DFT results

At the r²SCAN+rVV10 level, WSe2(0001) covered by PtCoO2(0001) (remark: this method failed a lab check: work of separation) shows a work of separation W_sep of 2.12 J m-2. At the r²SCAN+rVV10 level, CaF2(111) with a Zr(0001) overlayer (remark: this method failed a lab check: a work of adhesion's change between two substrates) shows a work of separation W_sep of 0.790 J m-2, a Wad (capped at 2γ_metal) of 0.789 J m-2 and an equilibrium wetting angle θeq of 127 degrees. According to r²SCAN+rVV10, KHoS2(0001) covered by Bi2O2S(021) has a work of separation W_sep of 0.697 J m-2, a shortest film–substrate distance of 2.61 Å and an interface dipole of 2.33 eV. According to r²SCAN+rVV10, AuSn4(010) covered by NdCd(111) has a work of separation W_sep of 2.08 J m-2, a shortest film–substrate distance of 2.80 Å and a Φ(film) − Φ(substrate) of -1.78 eV. At the r²SCAN+rVV10 level, Pnna BiTaO4(110) on C2/c BiVO4(110) shows a work of separation W_sep of 0.906 J m-2, a shortest film–substrate distance of 2.08 Å and an interface dipole of 0.477 eV. According to r²SCAN+rVV10, TeO2(101) covered by ZnWO4(010) has a work of separation W_sep of 0.583 J m-2, a shortest film–substrate distance of 2.19 Å and an interface dipole of 0.509 eV. At the r²SCAN+rVV10 level, NaMgAs(001) covered by ZrS2(0001) shows a work of separation W_sep of 0.546 J m-2, a shortest film–substrate distance of 2.85 Å and an interface dipole of 2.50 eV. According to r²SCAN+rVV10, BaO2H2(001) covered by Au(111) (remark: this method failed a lab check: work of separation) has a work of separation W_sep of 0.661 J m-2. At the r²SCAN+rVV10 level, hexagonal MoTe2(0001) covered by Ca4P2O(001) shows a work of separation W_sep of 0.469 J m-2, a shortest film–substrate distance of 3.36 Å and an interface dipole of -0.708 eV. According to r²SCAN+rVV10, Sb2Te3(0001) covered by CaCN2(01-12) has a work of separation W_sep of 0.322 J m-2, a shortest film–substrate distance of 3.32 Å and an interface dipole of -0.221 eV. According to r²SCAN+rVV10, AlInN2(010) [wurtzite (10-10)] covered by Rb2PtS2(011) has a work of separation W_sep of 0.672 J m-2, a shortest film–substrate distance of 2.80 Å and an interface dipole of -2.07 eV. At the r²SCAN+rVV10 level, AlP(110) covered by Nb(110) (remark: this method failed a lab check: work of separation) shows a work of separation W_sep of 2.77 J m-2. According to r²SCAN+rVV10, GaAs(110) covered by ScAlO3(100) has a work of separation W_sep of 0.518 J m-2, a shortest film–substrate distance of 2.00 Å and an interface dipole of -0.861 eV. According to r²SCAN+rVV10, I-42d MgSiAs2(101) on F-43m InP(110) has a work of separation W_sep of 0.966 J m-2, a shortest film–substrate distance of 2.42 Å and an interface dipole of -0.162 eV. According to r²SCAN+rVV10, bcc W(100) covered by CrO2(100) has a work of separation W_sep of 4.17 J m-2, a shortest film–substrate distance of 1.86 Å and a Φ(film) − Φ(substrate) of 1.93 eV. At the r²SCAN+rVV10 level, BaO(100) covered by SnO(001), coincidence cell 2 shows a work of separation W_sep of 0.271 J m-2, a shortest film–substrate distance of 3.72 Å and an interface dipole of 0.503 eV.